Ta in an interstitial position (Ta_i) in monoclinic YAl3N4 (space group Cm) (ordered alloy) was studied in DFT-HSE06 (remark: this charge state isn't settled), where its distance from the Ta atom to its nearest neighbour, N (charge +2) equals 1.95 Å, its distance from the Ta atom to its nearest neighbour, N (charge +1) equals 2.14 Å, its distance from the Ta atom to its nearest neighbour, N (charge 0) equals 2.15 Å and its distance from the Ta atom to its nearest neighbour, N (charge -2) equals 1.93 Å.
A Ta substitutional on In (TaIn) in monoclinic ordered In0.125Al0.875N (space group Cm) (ordered alloy) was studied in DD-RSH-CAM, where its distance from the Ta atom to its nearest neighbour, N (charge +2) equals 1.92 Å, its displacement of the Ta atom from the lattice site (charge +2) equals 0.04 Å, its distance from the Ta atom to its nearest neighbour, N (charge +1) equals 1.96 Å, its displacement of the Ta atom from the lattice site (charge +1) equals 0.10 Å, its distance from the Ta atom to its nearest neighbour, N (charge 0) equals 1.94 Å and its displacement of the Ta atom from the lattice site (charge 0) equals 0.22 Å.
A Ta substitutional on Si (TaSi) in α-Si3N4 (space group P31c) (Wyckoff position 6c, coordinated by 4 N at an average distance of 1.74 Å) was studied in DFT-HSE06, where its distance from the Ta atom to its nearest neighbour, N (charge +1) equals 1.91 Å, its displacement of the Ta atom from the lattice site (charge +1) equals 0.11 Å, its distance from the Ta atom to its nearest neighbour, N (charge 0) equals 1.94 Å, its displacement of the Ta atom from the lattice site (charge 0) equals 0.16 Å, its distance from the Ta atom to its nearest neighbour, N (charge -1) equals 1.98 Å and its displacement of the Ta atom from the lattice site (charge -1) equals 0.31 Å.
Within DFT-r2SCAN, Ta in an interstitial position (Ta_i) in wurtzite AlN is found to have a distance from the Ta atom to its nearest neighbour, N (charge +5) of 1.96 Å, a distance from the Ta atom to its nearest neighbour, N (charge +3) of 2.08 Å, a distance from the Ta atom to its nearest neighbour, N (charge 0) of 2.27 Å and a distance from the Ta atom to its nearest neighbour, N (charge -1) of 2.01 Å.
Within DFT-r2SCAN, Ta on Al's site in Al7BN8 (space group Cm) (an ordered alloy, on the 4b site with 4 N neighbours at a mean 1.90 Å) is found to have a distance from the Ta atom to its nearest neighbour, N (charge +2) of 1.86 Å, a displacement of the Ta atom from the lattice site (charge +2) of 0.11 Å, a distance from the Ta atom to its nearest neighbour, N (charge +1) of 1.99 Å, a displacement of the Ta atom from the lattice site (charge +1) of 0.13 Å, a distance from the Ta atom to its nearest neighbour, N (charge 0) of 1.98 Å and a displacement of the Ta atom from the lattice site (charge 0) of 0.14 Å.